A (110) film of AuCu2Zn (about 9 Å thick ({101} on the underlying tetragonal axes)) was studied in hybrid DFT (HSE06) (remark: doubtful), where its N(E) within ~0.2 eV of E<sub>F</sub> equals 0.251 states/eV per atom.